Computed values

Crystal	Case	Theory	Remark	Mo 3d5/2 core-electron binding energy (CEBE) from E_F on a scale anchored to one measured line [eV]	Mo 3d5/2 binding energy shift relative to the substrate peak [eV]	Initial-state Mo 3d5/2 chemical shift referenced to the substrate signal [eV]	Final-state (screening) contribution to the Mo 3d5/2 binding energy shift from the substrate line [eV]
Mo(110) slab with a p(2×1) array of O adatoms in threefold-coordinated hollows (½ monolayer)	surface Mo atom (bonded to 2 O and 10 Mo, and to C of the adsorbate; 1.0 Å below the adsorbate-free surface's top heavy atom; one of 2 alike) beside intact adsorbed CoCp(CO)2, adsorbed at a surface density of 0.89 × 10¹⁴ per cm²	r²SCAN ΔSCF on r²SCAN+rVV10 geometries	its lab check passed, but had no case like this	228.22	0.32	0.39	-0.07